Simulation summary

| crystal | space group | method | shear modulus (Hill average) [GPa] | Young's modulus (Hill average) [GPa] | Poisson's ratio (Hill average) | longitudinal speed of sound in a polycrystal [km/s] | transverse speed of sound in a polycrystal [km/s] | elastic Debye temperature [K] |
|---|---|---|---|---|---|---|---|---|
| Mg₂Cd₄SeTe₅ | Pmm2 | PET-MAD-S 1.6 (machine-learned potential) | 12.23 | 33.16 | 0.356 | 3.302 | 1.563 | 162.3 |